Computed values

At the LDA level, tetragonal Co2NiPd (P4/nmm) (cell parameters taken from Co2PtPd) (remark: doubtful) shows a MAE (positive for easy axis) of -0.049 meV/atom and a Ku of -0.634 MJ/m³. At the LDA level, tetragonal Co3Ni5 (P4/mmm) (remark: doubtful) shows a MAE (positive for easy axis) of 0.028 meV/atom and a Ku of 0.454 MJ/m³. At the PBEsol level, trigonal Co2Pt (P-3m1) (+1% (0001) biaxial strain) (remark: doubtful) shows a MAE (positive for easy axis) of 0.015 meV/atom and a Ku of 0.187 MJ/m³. According to LDA, tetragonal FePt4Zn (P4/mmm) (-4.5% (001) biaxial strain, out-of-plane dimension fixed) (remark: doubtful) has a MAE (positive for easy axis) of 0.776 meV/atom and a Ku of 9.898 MJ/m³.